Calculated properties

With r²SCAN, we obtain for Y3InN2 (#194) (remark: without scattering by electrons; metallic, and in good metals electrons carry most of the heat; the lattice part leaves out scattering by electrons, so may be too high) an electronic thermal conductivity at 300 K from the Wiedemann–Franz law (PBEsol) of 27.00 W/m-K, an aa component of the lattice thermal conductivity tensor at 300 K (BTE with r2SCAN force constants) of 6.15 W/m-K, a κ_lat,b (300 K, BTE, r2SCAN) of 6.15 W/m-K, a r2SCAN BTE lattice thermal conductivity along c at 300 K of 3.40 W/m-K, a directionally averaged lattice thermal conductivity κl at 300 K for a monoisotopic composition (Peierls–Boltzmann equation, r2SCAN) of 5.24 W/m-K and a largest principal value of the r2SCAN BTE lattice thermal conductivity tensor at 300 K of 6.15 W/m-K.
Calculations on ZrTe4 (#124) with HSE06 (remark: without scattering by electrons; metallic, and in good metals electrons carry most of the heat; the lattice part leaves out scattering by electrons, so may be too high) yield an electronic thermal conductivity at 300 K from the Wiedemann–Franz law (r2SCAN) of 8.10 W/m-K, a lattice thermal conductivity κa at 300 K (Boltzmann transport, HSE06 hybrid functional) of 3.71 W/m-K, a κ_lat along the b axis at 300 K from the phonon Boltzmann equation in HSE06 of 3.71 W/m-K, a component of the lattice thermal conductivity tensor along c at 300 K (DFT-HSE06, BTE) of 6.19 W/m-K, an average isotopically pure lattice thermal conductivity at 300 K (BTE, HSE06) of 4.62 W/m-K and a lattice contribution to the thermal conductivity at 300 K, maximum over all directions (Boltzmann transport, HSE06) of 6.19 W/m-K.
Calculations on CuGeAsTe (#160) with Boltzmann equation in r²SCAN+rVV10 (remark: without scattering by electrons; metallic, and in good metals electrons carry most of the heat; the lattice part leaves out scattering by electrons, so may be too high) yield an electronic thermal conductivity at 300 K from the Wiedemann–Franz law (r2SCAN) of 15.00 W/m-K, a ratio of κL in the most conductive direction to that in the least conductive at 300 K (Boltzmann transport, r²SCAN) of 1.05, a lattice thermal conductivity along the least conductive direction at 300 K (BTE, r2SCAN) of 12.71 W/m-K and a κl,avg (300 K, phonon BTE, r2SCAN) of 13.11 W/m-K.
Calculations on Ba3Nb4O12 (#229) with Boltzmann equation in the hybrid HSE06 (remark: without scattering by electrons; metallic, and in good metals electrons carry most of the heat; the lattice part leaves out scattering by electrons, so may be too high) yield an electronic thermal conductivity at 300 K from the Wiedemann–Franz law (r2SCAN) of 39.00 W/m-K, a κL,max/κL,min at 300 K (HSE06, BTE) of 1.00, a lowest principal lattice thermal conductivity (LTC) at 300 K from an HSE06 phonon BTE calculation of 8.93 W/m-K and an average lattice thermal conductivity at 300 K from the Boltzmann transport equation (HSE06) of 8.93 W/m-K.